[phonons alone in r²SCAN, at 300 K] Ba3LaO4 in R-3m, No. 166, spin-orbit: if heavy: intrinsic (phonon-limited) resistivity ρ_e-ph at T = 300 K (r²SCAN plus SOC correction, if any) = 52.46 μΩ cm, electron λ_mfp (300 K, r2SCAN, any SOC correction applied) = 5.8 nm
[the Boltzmann equation for a metal (on r²SCAN's electron-phonon coupling, with PBEsol's spin-orbit correction)] Sc3Hf2N4 in C2/m, No. 12, spin-orbit: if heavy: intrinsic (phonon-limited) resistivity ρ_e-ph at T = 300 K (r²SCAN plus SOC correction, if any) = 27.92 μΩ cm, ρ_ph(300 K) along the best-conducting direction (r2SCAN, SOC-corrected where applicable) = 23.11 μΩ cm, r2SCAN electrical resistivity anisotropy ratio (max/min, including any SOC correction) = 1.97, electron λ_mfp (300 K, r2SCAN, any SOC correction applied) = 7.9 nm, electron Drude lifetime τ_D at T = 300 K from r2SCAN, with spin–orbit correction if any = 15.7 fs, r2SCAN resistivity of a square wire of width 8 nm at 300 K, including any spin-orbit correction = 42.1 μΩ cm
[phonons alone in r²SCAN, at 300 K] La3CdO in Pm-3m, spin-orbit: if heavy: intrinsic (phonon-limited) resistivity ρ_e-ph at T = 300 K (r²SCAN plus SOC correction, if any) = 29.05 μΩ cm, electron λ_mfp (300 K, r2SCAN, any SOC correction applied) = 5.1 nm
[phonons alone in r²SCAN, at 300 K] Sr2Pd2Cd in Immm, No. 71, spin-orbit: if heavy: intrinsic (phonon-limited) resistivity ρ_e-ph at T = 300 K (r²SCAN plus SOC correction, if any) = 11.60 μΩ cm, electron λ_mfp (300 K, r2SCAN, any SOC correction applied) = 14.4 nm
[phonons alone in r²SCAN, at 300 K] CaCoRhSi2 in I-4m2, No. 119, spin-orbit: if heavy: intrinsic (phonon-limited) resistivity ρ_e-ph at T = 300 K (r²SCAN plus SOC correction, if any) = 11.44 μΩ cm, electron λ_mfp (300 K, r2SCAN, any SOC correction applied) = 14.9 nm
[phonons alone in r²SCAN, at 300 K] Ag3Cd2 in C2/m, spin-orbit: if heavy: intrinsic (phonon-limited) resistivity ρ_e-ph at T = 300 K (r²SCAN plus SOC correction, if any) = 3.81 μΩ cm, electron mean free path λ (300 K) = 25.0 nm
[phonons alone in r²SCAN, at 300 K] Nb2CuSi2 in P4/mbm, No. 127, spin-orbit: if heavy: intrinsic (phonon-limited) resistivity ρ_e-ph at T = 300 K (r²SCAN plus SOC correction, if any) = 74.54 μΩ cm, electron λ_mfp (300 K, r2SCAN, any SOC correction applied) = 1.8 nm
[the Boltzmann equation for a metal (on r²SCAN's electron-phonon coupling, with PBEsol's spin-orbit correction)] HfTaN in P3m1, No. 156, spin-orbit: if heavy: intrinsic (phonon-limited) resistivity ρ_e-ph at T = 300 K (r²SCAN plus SOC correction, if any) = 21.37 μΩ cm, ρ_ph(300 K) along the best-conducting direction (r2SCAN, SOC-corrected where applicable) = 15.52 μΩ cm, r2SCAN electrical resistivity anisotropy ratio (max/min, including any SOC correction) = 1.70, electron λ_mfp (300 K, r2SCAN, any SOC correction applied) = 13.8 nm, electron momentum relaxation time at 300 K (Drude model) = 20.4 fs, r2SCAN resistivity of a square wire of width 8 nm at 300 K, including any spin-orbit correction = 42.4 μΩ cm